When $\mathrm{Cd_{C}}$ in β-carborundum (q = +1, S = 3/2, without phonon–carrier scattering, n$_{def}$ = 1×10²⁰ cm⁻³) is calculated with HSE06 (partly with r2SCAN force constants) + T-matrix and Boltzmann transport (remark: the same calculation in r2SCAN missed its lab check on dopants that give free carriers; leaves out scattering by the defect's spin or reorientation; from a small supercell, whose images affect the defect strongly), the mean rate of pure mass-difference scattering of phonons by defects at 2 THz is 1.1 ns⁻¹, the mean rate of pure mass-difference scattering of phonons by defects at 3 THz is 8.6 ns⁻¹, the mean rate of pure mass-difference scattering of phonons by defects at 4 THz is 61 ns⁻¹, the mean rate of pure mass-difference scattering of phonons by defects at 6 THz is 330 ns⁻¹, the mean rate of pure mass-difference scattering of phonons by defects at 8 THz is 86 ns⁻¹ and the mean rate of pure mass-difference scattering of phonons by defects at 12 THz is 71 ns⁻¹. When $\mathrm{Cu_{C}}$ in carbon in #227 (q = -1, S = 2/2, without phonon–carrier scattering, n$_{def}$ = 1×10²⁰ cm⁻³) is calculated with PBEsol (partly with r2SCAN force constants) + T-matrix and Boltzmann transport (remark: the same calculation in r2SCAN missed its lab check on dopants that give free carriers; leaves out scattering by the defect's spin or reorientation; rough, as its spin state depends on the k-points), the mean rate of pure mass-difference scattering of phonons by defects at 4 THz is 1.1 ns⁻¹, the mean rate of pure mass-difference scattering of phonons by defects at 6 THz is 9.0 ns⁻¹, the mean rate of pure mass-difference scattering of phonons by defects at 8 THz is 71 ns⁻¹, the mean rate of pure mass-difference scattering of phonons by defects at 12 THz is 270 ns⁻¹, the mean rate of pure mass-difference scattering of phonons by defects at 16 THz is 77 ns⁻¹ and the mean rate of pure mass-difference scattering of phonons by defects at 24 THz is 77 ns⁻¹. When $\mathrm{Se_{O}}$ in IGZO in #160 (ordered configuration, O site (1 Ga, 3 Zn neighbors), charge state q = 0, n$_{def}$ = 1 × 10²⁰ cm⁻³) is calculated with HSE06 (partly with r2SCAN force constants) + T-matrix and Boltzmann transport (remark: the same calculation in r2SCAN missed its lab check; the real, disordered material conducts heat much less well), the mean rate of pure mass-difference scattering of phonons by defects at 0.5 THz is 0.0045 ns⁻¹, the mean rate of pure mass-difference scattering of phonons by defects at 1 THz is 0.076 ns⁻¹, the mean rate of pure mass-difference scattering of phonons by defects at 1.5 THz is 0.43 ns⁻¹, the mean rate of pure mass-difference scattering of phonons by defects at 2 THz is 1.7 ns⁻¹, the mean rate of pure mass-difference scattering of phonons by defects at 3 THz is 10 ns⁻¹ and the mean rate of pure mass-difference scattering of phonons by defects at 4 THz is 26 ns⁻¹. We ran HSE06 (partly with r2SCAN force constants) + T-matrix and Boltzmann transport on Ag on In's site in zinc-blende InP in F-43m (charge -2, no free-carrier scattering, 1e20 defects/cm³) (remark: the same calculation in r2SCAN missed its lab check on dopants that give free carriers; the change in the bonds probably reaches beyond the atoms calculated) and found that its mean rate of pure mass-difference scattering of phonons by defects at 0.5 THz is 0.00017 ns⁻¹, its mean rate of pure mass-difference scattering of phonons by defects at 1 THz is 0.0038 ns⁻¹, its mean rate of pure mass-difference scattering of phonons by defects at 1.5 THz is 0.038 ns⁻¹, its mean rate of pure mass-difference scattering of phonons by defects at 2 THz is 0.33 ns⁻¹ and its mean rate of pure mass-difference scattering of phonons by defects at 3 THz is 0.59 ns⁻¹. When $\mathrm{Pt_{Sn}}$ in cassiterite (stannic oxide) (N$_{defect}$ = 1E+20 cm-3, zero defect charge) is calculated with HSE06 (partly with r2SCAN force constants) + T-matrix and Boltzmann transport (remark: the same calculation in r2SCAN missed its lab check), the mean rate of pure mass-difference scattering of phonons by defects at 1.5 THz is 0.43 ns⁻¹, the mean rate of pure mass-difference scattering of phonons by defects at 2 THz is 2.0 ns⁻¹, the mean rate of pure mass-difference scattering of phonons by defects at 3 THz is 27 ns⁻¹, the mean rate of pure mass-difference scattering of phonons by defects at 4 THz is 23 ns⁻¹, the mean rate of pure mass-difference scattering of phonons by defects at 6 THz is 17 ns⁻¹ and the mean rate of pure mass-difference scattering of phonons by defects at 8 THz is 13 ns⁻¹. When $\mathrm{Si_{N}}$ in wurtzite gallium(III) nitride in #186 (1×10²⁰ cm⁻³ of defects in the -1 charge state, neglecting phonon-carrier scattering) is calculated with r2SCAN + T-matrix and Boltzmann transport (remark: this method missed its lab check on dopants that give free carriers; the change in the bonds probably reaches beyond the atoms calculated), the mean rate of pure mass-difference scattering of phonons by defects at 1 THz is 0.0018 ns⁻¹, the mean rate of pure mass-difference scattering of phonons by defects at 1.5 THz is 0.0092 ns⁻¹, the mean rate of pure mass-difference scattering of phonons by defects at 2 THz is 0.029 ns⁻¹, the mean rate of pure mass-difference scattering of phonons by defects at 3 THz is 0.16 ns⁻¹, the mean rate of pure mass-difference scattering of phonons by defects at 4 THz is 0.66 ns⁻¹ and the mean rate of pure mass-difference scattering of phonons by defects at 6 THz is 0.84 ns⁻¹. When $\mathrm{N_{Si}}$ in c-elemental silicon (q = -1, N relaxed off-site, no electron–phonon scattering, defect density 1e20 cm⁻³) is calculated with PBEsol (partly with r2SCAN force constants) + T-matrix and Boltzmann transport (remark: the same calculation in r2SCAN missed its lab check on dopants that give free carriers; from a small supercell, whose images affect the defect strongly; sensitive to a small gap between the defect's levels), the mean rate of pure mass-difference scattering of phonons by defects at 1 THz is 0.0080 ns⁻¹, the mean rate of pure mass-difference scattering of phonons by defects at 1.5 THz is 0.042 ns⁻¹, the mean rate of pure mass-difference scattering of phonons by defects at 2 THz is 0.14 ns⁻¹, the mean rate of pure mass-difference scattering of phonons by defects at 3 THz is 1.4 ns⁻¹, the mean rate of pure mass-difference scattering of phonons by defects at 4 THz is 7.8 ns⁻¹ and the mean rate of pure mass-difference scattering of phonons by defects at 6 THz is 22 ns⁻¹. We ran PBEsol (partly with r2SCAN force constants) + T-matrix and Boltzmann transport on $\mathrm{As_{P}}$ in 3C-gallium(III) phosphide (N$_{defect}$ = 1E+20 cm-3, zero defect charge) (remark: the same calculation in r2SCAN missed its lab check) and found that its mean rate of pure mass-difference scattering of phonons by defects at 0.5 THz is 0.0045 ns⁻¹, its mean rate of pure mass-difference scattering of phonons by defects at 1 THz is 0.085 ns⁻¹, its mean rate of pure mass-difference scattering of phonons by defects at 1.5 THz is 0.62 ns⁻¹, its mean rate of pure mass-difference scattering of phonons by defects at 2 THz is 4.1 ns⁻¹ and its mean rate of pure mass-difference scattering of phonons by defects at 3 THz is 12 ns⁻¹. We ran r2SCAN + T-matrix and Boltzmann transport on $\mathrm{C_{Al}}$ in 2H-aluminium nitride (uncharged, unpaired electrons: 1, C shifted off its ideal site, 1E20 defects per cm³) (remark: this method missed its lab check; leaves out scattering by the defect's spin or reorientation) and found that its mean rate of pure mass-difference scattering of phonons by defects at 2 THz is 0.033 ns⁻¹, its mean rate of pure mass-difference scattering of phonons by defects at 3 THz is 0.16 ns⁻¹, its mean rate of pure mass-difference scattering of phonons by defects at 4 THz is 0.51 ns⁻¹, its mean rate of pure mass-difference scattering of phonons by defects at 6 THz is 2.7 ns⁻¹, its mean rate of pure mass-difference scattering of phonons by defects at 8 THz is 15 ns⁻¹ and its mean rate of pure mass-difference scattering of phonons by defects at 12 THz is 57 ns⁻¹. We ran PBEsol (partly with r2SCAN force constants) + T-matrix and Boltzmann transport on $\mathrm{Sb_{B}}$ in zinc blende boron nitride (q = +1, S = 1/2, n$_{def}$ = 1 × 10²⁰ cm⁻³, no scattering by free electrons or holes) (remark: the same calculation in r2SCAN missed its lab check on dopants that give free carriers; leaves out scattering by the defect's spin or reorientation; from a small supercell, whose images affect the defect strongly) and found that its mean rate of pure mass-difference scattering of phonons by defects at 3 THz is 3.0 ns⁻¹, its mean rate of pure mass-difference scattering of phonons by defects at 4 THz is 16 ns⁻¹, its mean rate of pure mass-difference scattering of phonons by defects at 6 THz is 700 ns⁻¹, its mean rate of pure mass-difference scattering of phonons by defects at 8 THz is 230 ns⁻¹, its mean rate of pure mass-difference scattering of phonons by defects at 12 THz is 64 ns⁻¹ and its mean rate of pure mass-difference scattering of phonons by defects at 16 THz is 60 ns⁻¹. We ran PBEsol (partly with r2SCAN force constants) + T-matrix and Boltzmann transport on $\mathrm{Co_{Ga}}$ in β-gallia (neutral defects on octahedrally coordinated Ga sites at 1×10²⁰ cm⁻³) (remark: the same calculation in r2SCAN missed its lab check; the longest shear waves are probably too slow) and found that its mean rate of pure mass-difference scattering of phonons by defects at 1 THz is 0.0022 ns⁻¹. We ran PBEsol (partly with r2SCAN force constants) + T-matrix and Boltzmann transport on Cl on O's site in bixbyite In2O3 in Ia-3 (charge +1, no free-carrier scattering, 1e20 defects/cm³) (remark: the same calculation in r2SCAN missed its lab check on dopants that give free carriers) and found that its mean rate of pure mass-difference scattering of phonons by defects at 0.5 THz is 0.00048 ns⁻¹, its mean rate of pure mass-difference scattering of phonons by defects at 1 THz is 0.0075 ns⁻¹, its mean rate of pure mass-difference scattering of phonons by defects at 1.5 THz is 0.038 ns⁻¹, its mean rate of pure mass-difference scattering of phonons by defects at 2 THz is 0.13 ns⁻¹, its mean rate of pure mass-difference scattering of phonons by defects at 3 THz is 0.43 ns⁻¹ and its mean rate of pure mass-difference scattering of phonons by defects at 4 THz is 0.59 ns⁻¹. When vanadium at the Mg position in magnesia in #225 (neutral defect with 3 unpaired electrons, concentration 1 × 10²⁰ cm⁻³) is calculated with PBEsol (partly with r2SCAN force constants) + T-matrix and Boltzmann transport (remark: the same calculation in r2SCAN missed its lab check; leaves out scattering by the defect's spin or reorientation), the mean rate of pure mass-difference scattering of phonons by defects at 2 THz is 0.14 ns⁻¹, the mean rate of pure mass-difference scattering of phonons by defects at 3 THz is 0.91 ns⁻¹, the mean rate of pure mass-difference scattering of phonons by defects at 4 THz is 4.4 ns⁻¹, the mean rate of pure mass-difference scattering of phonons by defects at 6 THz is 86 ns⁻¹, the mean rate of pure mass-difference scattering of phonons by defects at 8 THz is 38 ns⁻¹ and the mean rate of pure mass-difference scattering of phonons by defects at 12 THz is 16 ns⁻¹. We ran PBEsol (partly with r2SCAN force constants) + T-matrix and Boltzmann transport on $\mathrm{Li_{Si}}$ in beta-trisilicon tetranitride (1×10²⁰ cm⁻³ of defects in the -3 charge state, neglecting phonon-carrier scattering) (remark: the same calculation in r2SCAN missed its lab check on dopants that give free carriers; this method makes the pure crystal's conductivity far too high) and found that its mean rate of pure mass-difference scattering of phonons by defects at 2 THz is 0.083 ns⁻¹, its mean rate of pure mass-difference scattering of phonons by defects at 3 THz is 0.49 ns⁻¹, its mean rate of pure mass-difference scattering of phonons by defects at 4 THz is 1.1 ns⁻¹, its mean rate of pure mass-difference scattering of phonons by defects at 6 THz is 6.3 ns⁻¹, its mean rate of pure mass-difference scattering of phonons by defects at 8 THz is 21 ns⁻¹ and its mean rate of pure mass-difference scattering of phonons by defects at 12 THz is 33 ns⁻¹. We ran r2SCAN + T-matrix and Boltzmann transport on Ge on In's site in wurtzite InN in P63mc (charge +1, no free-carrier scattering, 1e20 defects/cm³) (remark: this method missed its lab check on dopants that give free carriers) and found that its mean rate of pure mass-difference scattering of phonons by defects at 0.5 THz is 0.0027 ns⁻¹, its mean rate of pure mass-difference scattering of phonons by defects at 1 THz is 0.043 ns⁻¹, its mean rate of pure mass-difference scattering of phonons by defects at 1.5 THz is 0.22 ns⁻¹, its mean rate of pure mass-difference scattering of phonons by defects at 2 THz is 0.75 ns⁻¹, its mean rate of pure mass-difference scattering of phonons by defects at 3 THz is 8.3 ns⁻¹ and its mean rate of pure mass-difference scattering of phonons by defects at 4 THz is 19 ns⁻¹. When P on O's site in wurtzite BeO in P63mc (charge -1, no free-carrier scattering, 1e20 defects/cm³) is calculated with PBEsol (partly with r2SCAN force constants) + T-matrix and Boltzmann transport (remark: the same calculation in r2SCAN missed its lab check on dopants that give free carriers; the change in the bonds probably reaches beyond the atoms calculated), the mean rate of pure mass-difference scattering of phonons by defects at 3 THz is 0.16 ns⁻¹, the mean rate of pure mass-difference scattering of phonons by defects at 4 THz is 0.57 ns⁻¹, the mean rate of pure mass-difference scattering of phonons by defects at 6 THz is 4.2 ns⁻¹, the mean rate of pure mass-difference scattering of phonons by defects at 8 THz is 25 ns⁻¹, the mean rate of pure mass-difference scattering of phonons by defects at 12 THz is 36 ns⁻¹ and the mean rate of pure mass-difference scattering of phonons by defects at 16 THz is 42 ns⁻¹. We ran r2SCAN + T-matrix and Boltzmann transport on $\mathrm{Be_{Al}}$ in zinc blende aluminium antimonide (1×10²⁰ cm⁻³ of defects in the -1 charge state, neglecting phonon-carrier scattering) (remark: this method missed its lab check on dopants that give free carriers) and found that its mean rate of pure mass-difference scattering of phonons by defects at 0.5 THz is 0.0015 ns⁻¹, its mean rate of pure mass-difference scattering of phonons by defects at 1 THz is 0.028 ns⁻¹, its mean rate of pure mass-difference scattering of phonons by defects at 1.5 THz is 0.25 ns⁻¹, its mean rate of pure mass-difference scattering of phonons by defects at 2 THz is 1.4 ns⁻¹ and its mean rate of pure mass-difference scattering of phonons by defects at 3 THz is 2.3 ns⁻¹. When Ga on Al's site in α-Al2O3 in R-3c (charge -2, Ga relaxed off the site, no free-carrier scattering, 1e20 defects/cm³) is calculated with HSE06 (partly with r2SCAN force constants) + T-matrix and Boltzmann transport (remark: the same calculation in r2SCAN missed its lab check on dopants that give free carriers), the mean rate of pure mass-difference scattering of phonons by defects at 2 THz is 0.21 ns⁻¹, the mean rate of pure mass-difference scattering of phonons by defects at 3 THz is 1.4 ns⁻¹, the mean rate of pure mass-difference scattering of phonons by defects at 4 THz is 7.1 ns⁻¹, the mean rate of pure mass-difference scattering of phonons by defects at 6 THz is 130 ns⁻¹, the mean rate of pure mass-difference scattering of phonons by defects at 8 THz is 83 ns⁻¹ and the mean rate of pure mass-difference scattering of phonons by defects at 12 THz is 37 ns⁻¹. When Br on Ge's site in zinc-blende GeSi in F-43m (ordered model, charge +1, no free-carrier scattering, 1e20 defects/cm³) is calculated with r2SCAN + T-matrix and Boltzmann transport (remark: this method missed its lab check on dopants that give free carriers; rough, as its electronic state depends on the k-points; the real, disordered material conducts heat much less well; rough, as an atom is too loosely held to be harmonic), the mean rate of pure mass-difference scattering of phonons by defects at 0.5 THz is 9.8e-05 ns⁻¹, the mean rate of pure mass-difference scattering of phonons by defects at 1 THz is 0.0017 ns⁻¹, the mean rate of pure mass-difference scattering of phonons by defects at 1.5 THz is 0.010 ns⁻¹, the mean rate of pure mass-difference scattering of phonons by defects at 2 THz is 0.048 ns⁻¹, the mean rate of pure mass-difference scattering of phonons by defects at 3 THz is 0.78 ns⁻¹ and the mean rate of pure mass-difference scattering of phonons by defects at 4 THz is 0.93 ns⁻¹. When B on Zn's site in wurtzite ZnO in P63mc (charge +1, no free-carrier scattering, 1e20 defects/cm³) is calculated with r2SCAN + T-matrix and Boltzmann transport (remark: this method missed its lab check on dopants that give free carriers), the mean rate of pure mass-difference scattering of phonons by defects at 1.5 THz is 0.53 ns⁻¹, the mean rate of pure mass-difference scattering of phonons by defects at 2 THz is 1.5 ns⁻¹, the mean rate of pure mass-difference scattering of phonons by defects at 3 THz is 12 ns⁻¹ and the mean rate of pure mass-difference scattering of phonons by defects at 4 THz is 31 ns⁻¹. We ran PBEsol (partly with r2SCAN force constants) + T-matrix and Boltzmann transport on $\mathrm{Pb_{Ge}}$ in diamond-cubic germanium in #227 (N$_{defect}$ = 1E+20 cm-3, zero defect charge) (remark: the same calculation in r2SCAN missed its lab check; the host's gap nearly or wholly closes in this functional) and found that its mean rate of pure mass-difference scattering of phonons by defects at 0.5 THz is 0.053 ns⁻¹, its mean rate of pure mass-difference scattering of phonons by defects at 1 THz is 1.5 ns⁻¹, its mean rate of pure mass-difference scattering of phonons by defects at 1.5 THz is 45 ns⁻¹, its mean rate of pure mass-difference scattering of phonons by defects at 2 THz is 43 ns⁻¹, its mean rate of pure mass-difference scattering of phonons by defects at 3 THz is 22 ns⁻¹ and its mean rate of pure mass-difference scattering of phonons by defects at 4 THz is 17 ns⁻¹. When $\mathrm{La_{Hf}}$ in monoclinic hafnium dioxide (1×10²⁰ cm⁻³ of defects in the -1 charge state, neglecting phonon-carrier scattering) is calculated with r2SCAN + T-matrix and Boltzmann transport (remark: this method missed its lab check on dopants that give free carriers; the host's anharmonic force constants fit less well than usual), the mean rate of pure mass-difference scattering of phonons by defects at 1.5 THz is 0.061 ns⁻¹, the mean rate of pure mass-difference scattering of phonons by defects at 2 THz is 0.22 ns⁻¹, the mean rate of pure mass-difference scattering of phonons by defects at 3 THz is 1.8 ns⁻¹, the mean rate of pure mass-difference scattering of phonons by defects at 4 THz is 7.3 ns⁻¹, the mean rate of pure mass-difference scattering of phonons by defects at 6 THz is 11 ns⁻¹ and the mean rate of pure mass-difference scattering of phonons by defects at 8 THz is 9.6 ns⁻¹. When $\mathrm{Sb_{Al}}$ in zinc blende aluminium arsenide (N$_{defect}$ = 1E+20 cm-3, zero defect charge) is calculated with r2SCAN + T-matrix and Boltzmann transport (remark: this method missed its lab check), the mean rate of pure mass-difference scattering of phonons by defects at 0.5 THz is 0.027 ns⁻¹, the mean rate of pure mass-difference scattering of phonons by defects at 1 THz is 0.58 ns⁻¹, the mean rate of pure mass-difference scattering of phonons by defects at 1.5 THz is 5.5 ns⁻¹, the mean rate of pure mass-difference scattering of phonons by defects at 2 THz is 55 ns⁻¹, the mean rate of pure mass-difference scattering of phonons by defects at 3 THz is 45 ns⁻¹ and the mean rate of pure mass-difference scattering of phonons by defects at 4 THz is 31 ns⁻¹. We ran PBEsol (partly with r2SCAN force constants) + T-matrix and Boltzmann transport on $\mathrm{Ca_{In}}$ in ZB indium(III) arsenide (1×10²⁰ cm⁻³ of defects in the -1 charge state, neglecting phonon-carrier scattering) (remark: the same calculation in r2SCAN missed its lab check on dopants that give free carriers; the host's gap nearly or wholly closes in this functional) and found that its mean rate of pure mass-difference scattering of phonons by defects at 0.5 THz is 0.031 ns⁻¹, its mean rate of pure mass-difference scattering of phonons by defects at 1 THz is 0.76 ns⁻¹, its mean rate of pure mass-difference scattering of phonons by defects at 1.5 THz is 12 ns⁻¹ and its mean rate of pure mass-difference scattering of phonons by defects at 2 THz is 28 ns⁻¹. When $\mathrm{P_{B}}$ in cubic boron monoarsenide in #216 (q = +1, S = 1/2, n$_{def}$ = 1 × 10²⁰ cm⁻³, no scattering by free electrons or holes) is calculated with r2SCAN + T-matrix and Boltzmann transport (remark: this method missed its lab check on dopants that give free carriers; leaves out scattering by the defect's spin or reorientation; rough, as its electronic state depends on the k-points), the mean rate of pure mass-difference scattering of phonons by defects at 1.5 THz is 0.017 ns⁻¹, the mean rate of pure mass-difference scattering of phonons by defects at 2 THz is 0.057 ns⁻¹, the mean rate of pure mass-difference scattering of phonons by defects at 3 THz is 0.37 ns⁻¹, the mean rate of pure mass-difference scattering of phonons by defects at 4 THz is 2.0 ns⁻¹, the mean rate of pure mass-difference scattering of phonons by defects at 6 THz is 4.2 ns⁻¹ and the mean rate of pure mass-difference scattering of phonons by defects at 8 THz is 1.1 ns⁻¹. We ran HSE06 (partly with r2SCAN force constants) + T-matrix and Boltzmann transport on La on Ga's site in zinc-blende GaAs in F-43m (neutral, La relaxed off the site, 1e20 defects/cm³) (remark: the same calculation in r2SCAN missed its lab check; from a small supercell, whose images affect the defect strongly; rough, as an atom is too loosely held to be harmonic) and found that its mean rate of pure mass-difference scattering of phonons by defects at 0.5 THz is 0.011 ns⁻¹, its mean rate of pure mass-difference scattering of phonons by defects at 1 THz is 0.25 ns⁻¹, its mean rate of pure mass-difference scattering of phonons by defects at 1.5 THz is 3.0 ns⁻¹, its mean rate of pure mass-difference scattering of phonons by defects at 2 THz is 30 ns⁻¹, its mean rate of pure mass-difference scattering of phonons by defects at 3 THz is 15 ns⁻¹ and its mean rate of pure mass-difference scattering of phonons by defects at 4 THz is 3.5 ns⁻¹.